Simulation summary

With PBEsol, we obtain for Sr3CaBi6 (space group C2, #5) a bulk elastic modulus of 39 GPa.

With HSE06, we obtain for YIr2Sn (space group I4/mmm, #139) a bulk elastic modulus of 178 GPa.

With MACE-MPA-0 (machine-learned potential), we obtain for Ti2PtPd (space group Cmmm, #65) a bulk elastic modulus of 176 GPa.

Calculations on La2PtSe (space group P4/mmm, #123) with MACE-MPA-0 (machine-learned potential) yield a bulk elastic modulus of 65 GPa.

Calculations on Mg6IrAg2 (space group P-3m1, #164) with PET-OMAD-S (machine-learned potential) yield a bulk elastic modulus of 59 GPa.

Calculations on Rb2Sn2PSb (space group P3m1, #156) with MACE-MPA-0 (machine-learned potential) yield a bulk elastic modulus of 26 GPa.

Calculations on potassium selenate (K2SeO4) (space group I4/mmm, #139) with PBEsol yield a bulk elastic modulus of 55 GPa.

With PBEsol, we obtain for Pd4Ge (space group Cmmm, #65) a bulk elastic modulus of 176 GPa.